nadorite (PbSbO$_2$Cl) by PBE → theoretical least direct gap 1.98 eV
NaCaBr3 (space group R-3) by r2SCAN+rVV10 → formation energy -2.1 eV/atom
tetragonal Mg1 Ni2 Zr2 (space group P4/mbm) by r²SCAN → formation energy -0.4 eV/atom
orthorhombic Fe5 K2 S6 (space group F222) by r²SCAN → density 3.11 g/cm³, energy above competing phases 10 meV/atom, cohesive energy 4.12 eV/atom
orthorhombic B8 Co1 V1 (space group P2$_1$2$_1$2) by PBE → volume 7 Å³/atom
orthorhombic Cr1 O4 Pt1 (space group Cmmm) by r2SCAN+U → theoretical band gap 0.0 eV
B2 PdAl (space group Pm$\bar{3}$m), (211) facet by r²SCAN → surface energy 1.6 J/m2
Rh2O3 (space group Pbcn) by DD-r2SCANH with spin-orbit coupling → theoretical band gap 1.7 eV [experiment: Rh2O3 (I, R-3c): band gap 1.4 eV]
SrNiSn (space group P21/c) by r²SCAN → magnetic moment 0.0 μB/atom
tetragonal H1 La1 Ru1 Si1 (space group P4/nmm) by r²SCAN → magnetic moment 0.0 μB/atom
trigonal Br2 O2 Sr2 Zn1 (space group P$\bar{3}$m1) by HSEsol → formation energy -2.1 eV/atom
orthorhombic Fe3 Mg1 O5 (space group Cmcm) by r2SCAN+U → largest atomic moment 3.88 μB, magnetisation 0.00 T, lead of parallel spins over the best other order -94 meV per magnetic atom
γ-lithium orthothiophosphate, start: r²SCAN by G0W0@r2SCAN → least direct gap by G0W0 from r2SCAN 4.92 eV, excess of the least direct gap over the band gap by G0W0 from r2SCAN 0.00 eV
hexagonal K1 Lu1 Po2 (space group P6$_3$/mmc) by HSE06 → theoretical least direct gap 2.13 eV
orthorhombic Ag1 Li1 O2 (space group Imm2) by r²SCAN → magnetic moment 0.0 μB/atom
LiCuAl2Se4 (space group I-4) by HSE06 → formation energy -1.0 eV/atom